First-principles data

A neutral Al vacancy (site 1 of 2) in WAlN2 (space group P3m1) (32-atom cell, from the pure elements) was studied in optB86b-vdW (remark: doubtful: it includes the strain energy of another functional's geometry), where its formation energy equals 5.48 eV.

A neutral v_Si center in AlCaPdSi2 (space group No. 119) (45-atom simulation cell, with respect to the elemental phases) was studied in SevenNet-l3i5 (machine-learned potential), where its formation energy equals 0.57 eV.

A neutral v_Pd center (13-fold site) in ordered Hf1.5Ti0.5Pd (space group No. 99) (24-atom simulation cell, with respect to the elemental phases) was studied in vdW-DF (remark: doubtful: it includes the strain energy of another functional's geometry), where its formation energy equals 2.28 eV.

Within r2SCAN+SOC, a neutral Zr vacancy (10-fold site) in Zr3CoSi3 (space group C2/m) (42-atom cell, from the pure elements) (remark: doubtful: it includes the strain energy of another functional's geometry) is found to have a formation energy of 3.80 eV.

A neutral Al_i center in HfPdSi (space group No. 62) (24-atom simulation cell, with respect to the elemental phases) was studied in DFT (LDA) (remark: doubtful: it includes the strain energy of another functional's geometry), where its formation energy equals 4.21 eV.

Within DFT-PBEsol, a neutral Cu_Ga center in CuGa4InO8 (space group No. 216) (28-atom simulation cell, with respect to the elemental phases) is found to have a formation energy of 2.88 eV.

Within hybrid DFT (HSE06), a neutral Au vacancy (next to 6 Au, 2 Ga and 6 Mg) in Mg5Au6Ga (space group C2/m) (24-atom cell, from the pure elements) (remark: doubtful: it includes the strain energy of another functional's geometry) is found to have a formation energy of 0.81 eV.

Within PET-OMat-S (machine-learned potential), a neutral v_Br center (site 1 of 2) in ordered AgBr0.75I0.25 (space group No. 121) (32-atom simulation cell, with respect to the elemental phases) is found to have a formation energy of 2.23 eV.

Within TM, a neutral Hg-on-Te antisite (site 3 of 6) in CdHg5Te6 (space group P3m1) (36-atom cell, from the pure elements) (remark: doubtful: it includes the strain energy of another functional's geometry) is found to have a formation energy of 1.69 eV.

A neutral v_O center in FeLa2O6Zn (space group No. 148) (40-atom simulation cell, with respect to the elemental phases) was studied in WC (remark: doubtful: it includes the strain energy of another functional's geometry), where its formation energy equals 3.17 eV.

Within DFT-PBEsol, a neutral Pt vacancy in MgPtSn (space group F-43m) (24-atom cell, from the pure elements) is found to have a formation energy of 2.10 eV.

A neutral Ar interstitial in Sr2NbO4 (space group I4/mmm) (35-atom cell, from the pure elements) was studied in DFT (r2SCAN), where its formation energy equals 2.68 eV.

A neutral H interstitial in InGaBP3 (space group Cm) (36-atom cell, from the pure elements) was studied in hybrid DFT (HSE06) (remark: doubtful: it includes the strain energy of another functional's geometry), where its formation energy equals 0.62 eV.

A neutral Au vacancy (site 1 of 3) in Au3Cu5Sn8 (space group P3m1) (48-atom cell, from the pure elements) was studied in DFT (r2SCAN), where its formation energy equals 1.02 eV.

Within rMS-RPBEl, a neutral Ca_Y center in Ba2CaTe4Y (space group No. 10) (32-atom simulation cell, with respect to the elemental phases) (remark: doubtful: it includes the strain energy of another functional's geometry) is found to have a formation energy of -0.64 eV.

Within hybrid DFT (HSE06), a neutral v_Ta center in Nb2Si2Ta (space group No. 127) (30-atom simulation cell, with respect to the elemental phases) (remark: doubtful: it includes the strain energy of another functional's geometry) is found to have a formation energy of 2.41 eV.